{"formula": "w-aluminum nitride", "case": "vacancy–Mg complex (V_Al–Mg_Al), charge 0, spin 1, about Cs symmetry, nucleus: N with 3 Al at 1.88 to 1.90 Å, 3.56 Å from the atom with the most spin, mean of 2 alike", "xc": "r2SCAN on HSE06 geometries", "remark": "the ground state is unsure; may be spin-contaminated", "¹⁴N NQCC [MHz]": 5.66, "N↑ − N↓ in the atom's Voronoi cell [electrons]": 0.820}
{"formula": "TaC", "sg": "Fm-3m", "case": "Cd migration by the vacancy mechanism, on C's site, paired with a vacancy of C", "xc": "PBEsol on r2SCAN geometries", "remark": "not checked against measurements", "binding energy of the solute–vacancy pair (positive values mean binding) [eV]": 0.09}
{"formula": "dinickel silicide", "sg": "Pnma", "case": "Cu in an interstitial position", "xc": "DFT-r2SCAN", "QTAIM atomic charge q(Cu) [e]": -0.07, "local magnetic moment on Cu [Bohr magnetons]": 0, "relaxation volume ΔV_rel [Å^3]": 17.8, "d_min(Cu-Ni) [angstrom]": 2.14, "d_min(Cu-Si) [angstrom]": 2.33}
{"formula": "surface-fluorinated (-111)-oriented monoclinic HfO2 (fluorine areal density 18.3 nm⁻²)", "case": "surface Hf atom (bonded to 5 F and 2 O, and to N of the adsorbate; 1.1 Å below the adsorbate-free surface's top heavy atom) beside intact adsorbed Zr(NMe2)4, surface coverage 0.76 nm⁻²", "xc": "r2SCAN+rVV10", "remark": "the surface is metastable, as it has a lower form; a bond of the surface opens", "minimum Hf–F bond length [angstrom]": 2.01, "distance from Hf to its farthest bonded F neighbor [angstrom]": 2.23, "minimum Hf–O bond length [angstrom]": 2.14, "distance from Hf to its farthest bonded O neighbor [angstrom]": 2.64, "distance from surface Hf to the bonded N atom of the adsorbate [angstrom]": 2.19}
{"formula": "Mg/Sn co-substituted GaN in the layered hexagonal phase, kept flat, with cation-site fractions of 12.5% and 12.5%, respectively", "case": "unstressed, disorder represented by a single Ga36Mg6Sn6N48 quasirandom cell", "xc": "r2SCAN+rVV10", "remark": "not checked against measurements", "ΔE vs. wurtzite (B4) [meV per formula unit]": 366.8}
{"formula": "cubic diamond (carbon)", "case": "Sn–Mg complex (Sn_C–Mg_C), charge +2, spin 1, about C3v symmetry, nucleus: Mg with 9 C at 1.82 to 2.05 Å and 1 Sn at 2.25 Å, part of the defect, 3.73 Å from the atom with the most spin", "xc": "DFT-HSE06", "remark": "probably depends on the cell's size; the isotropic part lacks core polarization", "²⁵Mg A-tensor eigenvalue closest to zero [MHz]": 1.12, "²⁵Mg HFC principal component Aii (middle in magnitude) [MHz]": 1.12, "largest-magnitude ²⁵Mg A-tensor eigenvalue [MHz]": 2.79}
{"formula": "gallium zinc oxide (amorphous, 2 Ga per 1 Zn)", "case": "O atom (of a hydroxyl; neighbours Ga at 1.85 Å (which has 4 O), Ga at 1.87 Å (4 O); H at 1.053 Å; 1.05 Å from the defect) at interstitial H (charge +1; as a hydroxyl; nearest metals Ga at 2.2 Å, Ga at 2.4 Å, Ga at 2.6 Å, Ga at 3.1 Å and Zn at 3.3 Å)", "xc": "r2SCAN with half a core hole", "remark": "such values missed their lab check; a learned potential made the glass", "O K-edge onset energy relative to that of the same atom in the defect-free cell [eV]": 2.17, "O K-edge NEXAFS centroid shift referenced to the same atom without the defect [eV]": 1.78}
{"formula": "reaction Ru(dmpd)2* → Ru(CH3C(CH2)CHC(CH2)CH2)(dmpd)* + H* on Ru(10-15) precovered with 11.8 H per nm²", "case": "1.69 nm² cell, dmpd: 2,4-dimethylpentadienyl", "xc": "r2SCAN+rVV10//rev-vdW-DF2", "remark": "the same calculation in rev-vdW-DF2 missed its lab check on clean surfaces' barriers; an adsorbed state may be short-lived", "energy barrier for the surface reaction from the adsorbed initial state [eV]": 0.72}
{"formula": "gas-phase dissociative ionization e⁻ + Zr(OMe)4(SMe2) → Zr(OMe)3(SMe2)⁺ + OCH3 + 2 e⁻", "xc": "r2SCAN-D4//ωB97X-D3(BJ)", "remark": "not checked against measurements", "thermochemical onset at 0 K [eV]": 8.94}
{"formula": "partially Br-substituted Ge(100)-(2×1):H (one H per dimer atom, 6.3 H nm⁻² exchanged for Br)", "case": "reaction H(surface) + 1/2 Br2(g) → Br(surface) + 1/2 H2(g), in-plane supercell area: 1.28 nm2", "xc": "rev-vdW-DF2//r2SCAN+rVV10", "remark": "r2SCAN+rVV10 missed its lab check on metals", "ΔEr averaged over coverage from 0 to this value [eV]": -1.27}
{"formula": "gallium zinc oxide (amorphous, 1 Ga per 5 Zn)", "case": "Zn atom (bonded to 4 O; 3.46 Å from the defect) at interstitial H (charge -1; as a hydroxyl; nearest metals Ga at 2.4 Å, Zn at 2.6 Å, Zn at 2.7 Å, Zn at 2.8 Å and Zn at 2.8 Å)", "xc": "LAK on r2SCAN geometries", "remark": "such values missed their lab check; a learned potential made the glass; metals trap two of the electrons, and in HSE06 such forms are almost never as stable as charge +1; includes a lasting rearrangement of the glass", "⁶⁷Zn NMR quadrupolar coupling parameter C_Q [MHz]": -17.8}
{"formula": "clean Ir(111)", "case": "C atom (bonded to H and 2 C, and to Ir of the surface; C-C 1.44 to 1.48 Å, C-surface Ir 2.23 Å) of intact adsorbed RuCp2, surface coverage 0.98 nm⁻²", "xc": "r2SCAN on r2SCAN+rVV10 geometries", "remark": "partly dissociated, with a bond stretched by over 18%; at best metastable, as a reacted form is lower", "atoms-in-molecules (AIM) charge on C in the ground state [e]": -0.13, "QTAIM charge of C in the presence of the core hole, including the hole's charge [e]": -1.15, "gain in QTAIM electron population of the adsorbate due to the core hole (exaggerates the charge transfer)": 0.91}
{"formula": "aluminum", "sg": "Fm-3m", "case": "Ti_Al-B_i pair, 108-site supercell, pair separation 4.46 Å, 1 common host neighbor, B coordinated by 6 Al", "xc": "PBEsol on rescaled r2SCAN geometries", "remark": "not checked against measurements; the interaction reaches far, so further shells and periodic images may matter; may not be converged with the k-mesh", "Eb (positive if bound) [eV]": 0.100}
{"formula": "alpha-quartz silicon dioxide", "case": "Na–Hf complex (Na_i–Hf_Si), charge 0, spin 1/2, about C1 symmetry, nucleus: Hf with 4 O at 1.95 to 2.03 Å, part of the defect and with the most spin", "xc": "DD-PBE0 on HSE06 geometries", "remark": "hardly checked against measurements for such a metal; this charge is never the stable one; the orbital term is left out, and may be large; the isotropic part lacks core polarization", "¹⁷⁷Hf Fermi contact hyperfine interaction [MHz]": 640, "¹⁷⁷Hf anisotropic hyperfine parameter b (A∥ = a + 2b) [MHz]": 5.20}
{"formula": "reaction H3PO4 + Hf(OH)3(NHHfF3) → P(O)(OH)2(OHfF3) + Hf(OH)3(NH2) in aqueous solution", "case": "undissociated species, c = 1 mol/L, pure H2O as implicit solvent only", "xc": "LC-ωPBE-D3(BJ)/SMD//B3LYP-D4", "remark": "checked against only a few measurements", "ΔG at 25 °C [kJ mol⁻¹]": -71.2}
{"formula": "SiFCH3 adsorbate on a Mo/Si-terminated (110) slab of tetragonal MoSi2", "xc": "optB88-vdW//rev-vdW-DF2", "remark": "the same calculation in rev-vdW-DF2 missed its lab check", "formation energy w.r.t. CH4(g) + SiH4(g) + HF(g) + H2(g) [eV]": -1.69}
{"formula": "bixbyite indium(III) oxide", "case": "Li-on-In substitution, C2 In site, +1 charge, spin-polarized with 1 unpaired electron(s), phonon–carrier scattering neglected, defect density 1e20 cm⁻³", "xc": "r2SCAN + T-matrix and Boltzmann transport", "remark": "this method missed its lab check on dopants that give free carriers; the defect's scattering is probably a little low; leaves out scattering by the defect's spin or reorientation; rough, as an atom is too loosely held to be harmonic", "lattice thermal conductivity κL at 200 K [W/m-K]": 14.1, "lattice thermal conductivity κL at 400 K [W/m-K]": 7.58, "lattice thermal conductivity κL at 600 K [W/m-K]": 5.42}
{"formula": "gas-phase proton-transfer reaction SiH3N(CH3)2 + CH3CH(CH3)OH → SiH3OCH(CH3)2 + HN(CH3)2", "xc": "ωB97X-D3(BJ)", "length of the newly formed Si–O bond in the first product [angstrom]": 1.64, "Mayer bond index for the Si-O bond formed in the first product": 1.13, "first product's Hirshfeld charge on silicon [e]": 0.37, "interatomic distance R(H-N) of the newly created bond in the second product [angstrom]": 1.01, "Mayer bond order (MBO) of the newly formed H–N bond in the second product": 0.98}
{"formula": "(001) surface of CuCl2", "case": "top Cu atom (originally bonded to 4 Cl) carrying 1 PF3, in-plane supercell area: 1.67 nm2", "xc": "r2SCAN+rVV10", "remark": "a lower magnetic state may exist; a state may be metastable", "Cu Bader charge [e]": 0.91, "total ligand charge from Bader analysis [e]": 0.21, "Δz(Cu), outward positive [angstrom]": 1.38, "shortest bond distance from the Cu atom to the surface [angstrom]": 2.29, "remaining back-bond count of the Cu atom to the surface": 4}
{"formula": "gallium zinc oxide (amorphous, 1 Ga per 1 Zn)", "case": "12 non-hydroxyl O atoms (those within 4 Å of the defect) at interstitial H (charge -1; as a hydroxyl; nearest metals Ga at 2.5 Å, Zn at 2.6 Å, Zn at 2.8 Å, Zn at 2.8 Å and Ga at 3.1 Å)", "xc": "DFT-r2SCAN", "remark": "not checked against measurements; a learned potential made the glass; metals trap two of the electrons; includes a lasting rearrangement of the glass; without the cell's charged background, about 0.2 eV higher per unit of positive charge", "average initial-state O 1s core-level binding energy shift relative to the same atoms in the defect-free structure [eV]": -0.10}
{"formula": "dissociation of adsorbed Rh(CH2CHCH2)3 into adsorbed Rh(CH2CHCH2)2(CH2CHCH) and H on CO-precovered Rh(211) (7.3 CO per nm²)", "case": "periodic surface cell of 1.78 square nanometres", "xc": "harmonic transition-state theory on rev-vdW-DF2", "remark": "this method missed its lab check on clean surfaces' barriers; an adsorbed state may be short-lived; the barrier may be too high, as the path starts above the reactants' lowest state; may be too fast, as any rise to the separated fragments isn't counted", "log10 of the forward rate coefficient in s⁻¹ at 200 °C": 5.0, "log10 of the forward rate coefficient in s⁻¹ at 300 °C": 6.3, "log10 of the forward rate coefficient in s⁻¹ at 400 °C": 7.2}
{"formula": "Mn_Al substitutional defect at the Σ7 (321)[-111] symmetric tilt GB in RuAl (CsCl type)", "case": "solute on the Al site 1.3 Å away from the interface plane, boundary area of 1.00 nm² per solute atom", "xc": "DFT-r2SCAN", "remark": "not checked against measurements", "segregation energy E_seg (zero: solute substituting in bulk RuAl, negative: bound) [eV]": 0.06}
{"formula": "amorphous In-Zn oxide (In:Zn = 5:1)", "case": "O atom (bonded to 1 In and 3 Zn; 3.27 Å from the defect) at an O vacancy (charge 0; the missing O was bonded to 3 In and 1 Zn; nearest metals In at 2.0 Å, In at 2.2 Å, In at 2.5 Å, Zn at 3.3 Å and In at 3.5 Å)", "xc": "LAK on r2SCAN geometries", "remark": "such values missed their lab check; a learned potential made the glass; it may ionize in a larger cell", "¹⁷O quadrupole coupling constant (C_Q) [MHz]": 2.64}
{"formula": "slab model of the monoclinic Hf0.5Zr0.5O2 (001) surface (P21/c, free-standing, 6 cation layers)", "case": "hafnium and zirconium occupying alternate planes, 3 H2O added to each face of the 27 Å² cell", "xc": "r2SCAN+rVV10", "remark": "not checked against measurements; some molecules are loosely bound and turn easily; sensitive to the arrangement of H", "vacuum-level difference ΔE_vac between the two sides (absolute value) [eV]": 1.14, "IE shift vs. bare film (from bulk Ev, avg. of both faces) [eV]": -1.13}
{"formula": "indium zinc oxide (amorphous, 2 In per 1 Zn)", "case": "O atom (bonded to 4 In; to 3 In without the defect; 3.73 Å from the defect) at interstitial H (charge -1; as H on metal; nearest metals In at 1.8 Å, In at 1.9 Å, Zn at 2.6 Å, In at 3.2 Å and Zn at 3.5 Å)", "xc": "DFT-r2SCAN", "remark": "not checked against measurements; a learned potential made the glass; usually not the lowest form at this charge; without the cell's charged background, about 0.2 eV higher per unit of positive charge; with the core hole its sign may differ", "O 1s XPS binding energy shift (initial-state approximation) referenced to the mean of all O sites in the defect-free film [eV]": -0.05, "initial-state chemical shift of the O 1s XPS binding energy from the same atom's defect-free value [eV]": 0.18}
{"formula": "pristine (-111) facet of m-ZrO2", "case": "Si atom (bonded to 4 F, and to O of the surface) of intact adsorbed SiF4, surface coverage 0.75 nm⁻²", "xc": "PBEsol ΔSCF on r2SCAN+rVV10 geometries", "remark": "its lab check passed, but had no case like this; at best metastable, as a reacted form is lower", "Si 2p3/2 binding energy (referenced to the vacuum level of the adsorbate-free surface, calibrated to one measured line) [eV]": 108.38}
{"formula": "single Pd impurity on a subsurface Ni site 3.4 Å deep in ferromagnetic Ni(100)", "xc": "RPBE on rescaled rev-vdW-DF2 geometries", "remark": "the same calculation in rev-vdW-DF2 missed its lab check on pure metals", "ΔE for host + Pd(s) → host with Pd replacing one Ni + Ni(s, ferromagnetic) [eV]": 0.19, "solute segregation energy (zero at the corresponding site 5.2 Å deep, negative where this site is more stable) [eV]": -0.01}
{"formula": "Ta2AlC", "sg": "P6_3/mmc", "case": "chlorine trapped by the carbon vacancy, Cl neighboring 6 Ta and 6 C, vacancy creation included, reference states: Cl2(g) for added Cl, elemental carbon for removed C", "xc": "RPBE on rescaled r2SCAN geometries", "remark": "not checked against measurements; a site further from the vacancy may bind it more", "heat of solution without zero-point correction [eV]": 5.75, "energy of solution corrected for zero-point vibrations using r2SCAN frequencies [eV]": 5.79}
{"formula": "restructured variant of non-crystalline Si3N4 carrying both NH and F", "case": "recoil ejection of Si from the surface, Si sitting 1.73 Å below the top atom, 4-fold coordinated to substrate N, one run after a 18.44 eV kick straight out along the normal, lateral cell area 1.16 nm², 0 K", "xc": "r2SCAN molecular dynamics", "remark": "a learned potential made the glass", "local moment μ_Si (within atomic spheres, t = 51.32 fs) [Bohr magnetons]": 0.33, "local moment μ_Si (within atomic spheres, t = 67.82 fs) [Bohr magnetons]": 0.42, "local moment μ_Si (within atomic spheres, t = 90.32 fs) [Bohr magnetons]": 0.52}
{"formula": "Si dangling bond (Si_3≡Si•) with added Cl near the Si2N2O/Si(001) interface", "case": "at a depth of 1.0 Å in the Si from interface 2", "xc": "DFT-HSE06", "remark": "one site in one model; shallow levels aren't counted; a lower structure may be missing", "thermodynamically stable charge state across the entire band gap of Si [e]": 0.00}
{"formula": "polar orthorhombic (Pca21) ZrO2 with Sc on 6.25% of the cation sites and Cl on 3.12% of the anion sites", "case": "stress-free, one quasi-random Zr30Sc2O62Cl2 cell", "xc": "DFT-HSE06", "mean static k value at fixed strain": 26.0, "static relative permittivity εr along the long axis a at constant strain": 21.9, "ε22(0), electronic plus ionic, at fixed strain": 27.2, "static k value along the polar c axis at fixed strain": 28.8}
{"formula": "H-terminated Si(110) (one H per surface Si atom)", "case": "etch step (*Si)(*SiH)2Si• + CHF3(g) → (*Si)(*SiH)2SiF + CHF2(g) (the dangling bond taking F from CHF3), lateral cell size: 1.25 nm²", "xc": "HSE06-D3(BJ)//r2SCAN+rVV10", "remark": "its k-points omit Γ, so the gap may be too wide", "computed pre-reaction bandgap of the thin slab with surface states [eV]": 1.57, "position of the slab's highest filled level prior to reaction, with the vacuum level set to zero [eV]": -5.28, "E_LUMO − E_vac of the slab before reaction [eV]": -3.71, "computed thin-slab bandgap (transition state, surface states included) [eV]": 1.14, "computed post-step slab gap (thin slab, incl. surface states, free of gaseous products) [eV]": 2.51, "highest occupied energy level of the slab relative to vacuum after the reaction step and removal of any gaseous product [eV]": -5.69}